Simulation summary

amorphous InGaZnO4 (cooled at 3 K/ps), O atom (neighbours Ga at 2.00 Å (which has 5 O), Zn at 2.10 Å (4 O), In at 2.14 Å (5 O), In at 2.43 Å (6 O); 1.91 Å from the defect) at an O vacancy (charge +2; the missing O was bonded to 2 In and 2 Ga; nearest metals Ga at 2.0 Å, Ga at 2.3 Å, In at 2.5 Å, In at 2.5 Å and Ga at 3.0 Å) by HSE06 ΔSCF on r2SCAN geometries (remark: not checked against measurements; a learned potential made the glass; without the cell's charged background, about 0.2 eV higher per unit of positive charge) → core-level O 1s binding-energy shift (relative to its element's mean in the defect-free film) 0.31 eV
a-SiO2 with a surface OH coverage of 4.1 per nm², reaction OH* + PhPO3H2 → C6H6O3P* + H2O (PhPO3H2 = phenylphosphonic acid), cell footprint 1.45 nm², gas pressure set to 10 Pa by transition-state theory on ωB97M-V//r2SCAN+rVV10 (remark: r2SCAN+rVV10 missed its lab check on sticking probabilities; one patch of a glass that a learned potential made; the slab has a lower form) → log10 of the net rate per site in s⁻¹, ignoring competing reactions (150 °C) 2.5, log10 of the net rate per site in s⁻¹, ignoring competing reactions (250 °C) 3.8, log10 of the net rate per site in s⁻¹, ignoring competing reactions (350 °C) 3.1, log10 of the net rate per site in s⁻¹, ignoring competing reactions (450 °C) 2.2